DFT results

Formula & Symmetry & Method & Result \\
\hline
cubic intermetallic V6WSn & Pm-3 & PET-OMat-S (machine-learned potential) & Hill-averaged shear modulus G_H 59.68 GPa; E_Hill 161.2 GPa; elastic stiffness c11 281.7 GPa; elastic stiffness c12 127.9 GPa; elastic stiffness c44 50.34 GPa; Poisson's ratio (Voigt–Reuss–Hill average) 0.350 \\
CaCuMgSi2 & I-4m2 & r²SCAN & lowest optical phonon frequency at Γ (imaginary shown as negative) 130.6 1/cm \\
cubic Fr2AgGaF6 (francium silver gallium fluoride) & Fm-3m & GGA-PBEsol & static dielectric constant 9.6 \\
tetragonal SrScSb (strontium scandium antimonide) & P4/nmm & PET-OMAD-S (machine-learned potential) & bulk modulus K 43 GPa \\